Simulation summary

1. a free-standing (-111) film of 5 cation layers cut from monoclinic (P21/c) ZrO2, with 4 HF taken up on each face per 44 Å² cell: r2SCAN+rVV10 (remark: the same calculation in HSE06 missed its lab check; sensitive to the arrangement of H; the k-mesh can miss a band edge) average bulk-referenced IP of the two surfaces 6.75 eV
2. vacuum-separated HfO2 (001) slab containing 6 cation planes and constructed from the non-centrosymmetric orthorhombic structure (space group Pca2_1), polar axis c, in-plane lattice relaxed, with areas as cut, with 1 × (OH⁻ added on the positive face and H⁺ added on the negative face) per 26 Å² cell: r2SCAN+rVV10 (remark: not checked against measurements; sensitive to the arrangement of H; the k-mesh can miss a band edge) surface ionization energy at the positive end of the polarization 6.48 eV, ionization energy (IE) at the face with negative polarization charge 6.35 eV, electron affinity (positive polarization face) 2.46 eV, electron affinity E_vac − EC on the side with negative bound polarization charge 2.33 eV, calculated energy gap (counting any surface states) 4.0 eV